Simulation summary

The reaction O-H* + Ru(EtCp)2 → O-Ru(EtCp)* + EtCpH (Ru(EtCp)2 = bis(ethylcyclopentadienyl)ruthenium) at a full inhibitor layer of 1,2,4-triazole (bound by triazole + OH* → C2H2N3* + H2O; 3.4 per nm²) on amorphous SiO2 film surface with an areal OH density of 4.1/nm² (at a gas pressure of 10 Pa, in a 1.45 nm² simulation cell) was studied in transition-state theory on rev-vdW-DF2//r2SCAN+rVV10 (remark: not checked against measurements; from a constrained structure, not a true saddle; one patch of a glass that a learned potential made; the slab has a lower form; with estimated vibrations), where its log10 of the first-order rate constant for reaction of the adsorbed species, in s⁻¹, at 250 °C equals -46.4.